Q: What does HSE06 give for substitutional ruthenium on the hafnium site (Ru(Hf)) in m-HfO2 (charge 0, spin 1, about C1 symmetry, nucleus: O with 1 Ru at 1.98 Å and 2 Hf at 2.12 to 2.17 Å, 1.98 Å from the atom with the most spin)?
A: The isotropic part of the ¹⁷O hyperfine tensor is -2.70 MHz, the oxygen-17 anisotropic hyperfine constant b, defined by A∥ = a + 2b is -7.86 MHz, the ¹⁷O quadrupole coupling constant is -4.89 MHz, the electric field gradient asymmetry parameter is 0.08, the net spin within the atom's Voronoi cell is 0.096 electrons and the local s-channel spin population (PAW-sphere projection) is 0.001 electrons.

Task: estimate the DD-PBE0 on HSE06 geometries result for the complex formed by substitutional aluminum on the silicon site and interstitial hydrogen (Al(Si)–H(i)) in low quartz (SiO2) (charge -1, spin 1/2, about C1 symmetry, nucleus: O with 2 Si at 1.60 to 1.63 Å, 2.41 Å from the atom with the most spin) (remark: this charge is never the stable one).
Answer: isotropic part of the ¹⁷O hyperfine tensor -14.3 MHz, oxygen-17 anisotropic hyperfine constant b, defined by A∥ = a + 2b -3.90 MHz, ¹⁷O quadrupole coupling constant -5.54 MHz and net spin within the atom's Voronoi cell 0.021 electrons